crystal, space group, system, theory, result
BeS2Zn, Cm, -, HSE06, calculated direct band gap 4.71 eV
Cl3LiNi, Fddd, -, r²SCAN+U, maximum atomic magnetic moment μ_max 1.68 μ_B; saturation magnetic polarisation J_s 0.24 T; energy advantage of parallel spin alignment over the best alternative arrangement 1.9 meV per magnetic atom
TiReF8, Cmmm, transition: Néel, r²SCAN linear response, Weiss temperature from linear-response exchange parameters -61 K; width of the magnon spectrum calculated by linear response 10 meV; magnon velocity v_m calculated by the linear-response method 6.1 km s⁻¹
Ba4Fe3O12Zr, Im-3, -, r²SCAN+U, mean atomic volume 13 Å^3/atom
BiGdHfO2, I4mm, -, r2SCAN, mean atomic volume 18 Å^3/atom
GeHf3O8, I-42m, -, PBE, formation enthalpy -3.0 eV per atom
Hg2SiSe4, I-4, -, HSE06, calculated direct band gap 1.73 eV
gamma-CsI3Pb, Pnma, -, DD-RSH-CAM with spin-orbit coupling, calculated electronic band gap 1.8 eV